Simulation summary

crystal  system  method  remark  result
breakdown of CH₂NH₂ already adsorbed on Al/Sc-terminated Al₃Sc(111) into CH₂* and NH₂*  -  optB88-vdW//rev-vdW-DF2  not checked against measurements  reaction energy for separately adsorbed reactants and products -1.15 eV
the reaction SiHBr3* → SiHBr2* + Br* on Si-terminated TaSi2(10-12)  -  r²SCAN+rVV10//rev-vdW-DF2  not checked against measurements  reaction energy for separately adsorbed reactants and products -1.29 eV
the reaction CNH2* → NH2* + C* on Al-terminated θ-CuAl2(001)  -  RPBE//rev-vdW-DF2  not checked against measurements  reaction energy for separately adsorbed reactants and products -1.05 eV
reaction TaF₅* + AlCl₃* → AlCl₃F* + TaF₄* on the Al-terminated Al₃Ta(110) surface  -  optB88-vdW//rev-vdW-DF2  this method puts whole depositions too far uphill  reaction energy for separately adsorbed reactants and products -0.24 eV
the reaction TiI4* + H* → TiI3* + HI* on N/Ti-terminated TiN(100)  -  rev-vdW-DF2  this method puts whole depositions too far uphill; an adsorbed state has a lower form, perhaps behind a barrier  reaction energy for separately adsorbed reactants and products -0.15 eV
amorphous SiO2 with 4.1 OH per nm²  reaction O-H* + Hf(OiPr)4 → O-Hf(OiPr)3* + iPrOH (Hf(OiPr)4 = tetraisopropoxohafnium), 1.45 nm² cell  HSE06-D3(BJ)//r²SCAN+rVV10  not checked against measurements; one patch of a glass that a learned potential made; the slab has a lower form  energy change of reaction from isolated reactants to adsorbed products -2.17 eV; ΔE_r for non-interacting reactants going to non-interacting products -1.34 eV; product desorption energy 0.83 eV
amorphous Si3N4 with 4.3 NH2 and 4.3 NH per nm²  reaction [C4H7O2]* + Ru(tmm)(CO)3 → [C4H7O2]Ru(tmm)(CO)2* + CO (Ru(tmm)(CO)3 = tricarbonyl(trimethylenemethane)ruthenium) at a full inhibitor layer of butanoic acid (bound by nPrCOOH + NH2* → C4H7O2* + NH3; 4.3 per nm²), less one molecule per cell,, 1.16 nm² cell  ωB97M-V//r²SCAN+rVV10  not checked against measurements; its edge-sharing tetrahedra may be unusually reactive; one patch of a glass that a learned potential made; the slab has a lower form  energy change of reaction from isolated reactants to adsorbed products 0.93 eV; ΔE_r for non-interacting reactants going to non-interacting products 1.01 eV
Cl-transfer step from adsorbed BHCl₂ to the Cu(111) surface, BHCl₂* → BHCl* + Cl*  -  rev-vdW-DF2  not checked against measurements  reaction energy for separately adsorbed reactants and products -0.10 eV
the reaction CHOH* → CH* + OH* on Al/Ir-terminated IrAl(110)  -  RPBE//rev-vdW-DF2  not checked against measurements  reaction energy for separately adsorbed reactants and products 0.07 eV
SiF₂CH₃* → SiFCH₃* + F* step on the Si-terminated RhSi(011) slab (MnP prototype, axes b < a < c)  -  rev-vdW-DF2  not checked against measurements  reaction energy for separately adsorbed reactants and products -0.45 eV
H-transfer step from adsorbed C₂H₅ to the Rh(111) surface, C₂H₅* → C₂H₄* + H*  -  r²SCAN+rVV10//rev-vdW-DF2  not checked against measurements; the slab's lower magnetic state isn't used  reaction energy for separately adsorbed reactants and products -0.46 eV
reaction of adsorbed MoOCl₄ with adsorbed AlH₂ to form adsorbed MoOCl₃ and AlH₂Cl on Mo(110)  -  rev-vdW-DF2  this method puts whole depositions too far uphill  reaction energy for separately adsorbed reactants and products -0.84 eV
clean (0001) facet of Ru  reaction Ru(chd)(CO)3 → Ru(chd)(CO)2* + CO* (Ru(chd)(CO)3 = tricarbonyl(1,3-cyclohexadiene)ruthenium) at a full inhibitor layer of 3-hexyne (bound by hexyne → C6H9* + ½ H2; 3.2 per nm²), less one molecule per cell,, 1.57 nm² surface unit cell  optB88-vdW//r²SCAN+rVV10  not checked against measurements; other bonds change too; the inhibitors move aside, over an unknown barrier  energy change of reaction from isolated reactants to adsorbed products -2.01 eV
AlN(0001) slab in which three of every four top aluminum atoms carry NH₂ and the fourth carries NH₃  reaction N-H* + MoO2(acac)2 → N-MoO(OH)(acac)2* (MoO2(acac)2 = bis(acetylacetonato)dioxomolybdenum), 1.00 nm² surface unit cell  r²SCAN+rVV10  not checked against measurements; other bonds change too; the polar slab has an unscreened field  ΔE_rxn (separated reactants → adsorbed products, surface annealed) -0.67 eV
reaction chain-C6* → CCCCC* + C* on Al/Ni-terminated NiAl(110)  chain-C6: a chain of bare carbon atoms  r²SCAN+rVV10//rev-vdW-DF2  not checked against measurements  reaction energy for separately adsorbed reactants and products -0.16 eV
a-Al₂O₃ with a surface OH coverage of 7.2 per nm²  reaction O-H* + MoCl5 → O-MoCl4* + HCl, 1.11 nm² surface unit cell  optB88-vdW//r²SCAN+rVV10  not checked against measurements; one patch of a glass that a learned potential made; other bonds change too; the slab has a lower form  energy change of reaction from isolated reactants to adsorbed products -2.06 eV; ΔE_r for non-interacting reactants going to non-interacting products -1.50 eV; product desorption energy 0.56 eV
amorphous Ta2O5 with 4.7 OH per nm²  reaction MoCl5 → MoCl4* + Cl* at a full inhibitor layer of (dimethylamino)trimethylsilane (bound by SiMe3(NMe2) + H* → SiC3H9* + C2H7N; 3.9 per nm²), less one molecule per cell,, 1.27 nm² cell  HSE06-D3(BJ)//r²SCAN+rVV10  not checked against measurements; a product has no bond to the surface, and might desorb; one patch of a glass that a learned potential made; the slab has a lower form  energy change of reaction from isolated reactants to adsorbed products -1.34 eV
transfer of NH₂ from adsorbed Hf(NH₂) to the Hf/N-terminated HfN(100) surface, leaving Hf*  -  rev-vdW-DF2  this method puts whole depositions too far uphill; the program warned about an electronic state  reaction energy for separately adsorbed reactants and products 1.02 eV
SiH₃F* → SiH₃* + F* on the Si-terminated C54-TiSi₂(111) surface  -  RPBE//rev-vdW-DF2  not checked against measurements  reaction energy for separately adsorbed reactants and products -0.08 eV
otherwise adsorbate-free GaN(10-10) surface  reaction In(CH3)2* → InCH3* + CH3* (decomposition of an adsorbed fragment; the group's CH3 moves to a surface Ga atom that is three or more bonds from its site, and its In atom bonds to a surface N atom that is two bonds from its site) at two bonded surface atoms (Ga-H and N-In(CH3)2), surface cell area 1.32 nm²  ωB97M-V//r²SCAN+rVV10  not checked against measurements; the surface rearranged as it relaxed  reaction energy -0.19 eV; ΔE_rxn, product at the best site found -0.64 eV
surface reaction CH₃CH(CH₃)NC(CH₂)NCH(CH₃)CH₃_ads → CH₃CH(CH₃)NCCH₂_ads + CH₃CH(CH₃)N_ads on CoSi₂(111), Si termination  -  r²SCAN+rVV10//rev-vdW-DF2  not checked against measurements  reaction energy for separately adsorbed reactants and products -0.19 eV
loss of one F atom from adsorbed Al(CH₃)₂F to the surface, forming Al(CH₃)₂* and F*, on Al-terminated Al₃Ti(110)  -  r²SCAN+rVV10//rev-vdW-DF2  this method puts whole depositions too far uphill  reaction energy for separately adsorbed reactants and products 0.47 eV
otherwise H-covered Si(001)-2×1, with one Ge atom in the nearest like top site that isn't bonded to the site  reaction Cl* + H* → HCl(g) (recombinative desorption) at neighbouring atoms of two dimers in one row (Si-Cl and Si-H), 2.36 nm² cell  rev-vdW-DF2//r²SCAN+rVV10  not checked against measurements  overall reaction energy, products separated 3.10 eV; reaction energy ΔE before by-product desorption, products adsorbed 2.83 eV; E_des of the gaseous product 0.27 eV
the reaction Ru(chd)* → Ru* + chd* on Ru/Si-terminated CsCl-type RuSi(110)  chd: 1,3-cyclohexadiene  optB88-vdW//rev-vdW-DF2  this method puts whole depositions too far uphill  reaction energy for separately adsorbed reactants and products 1.10 eV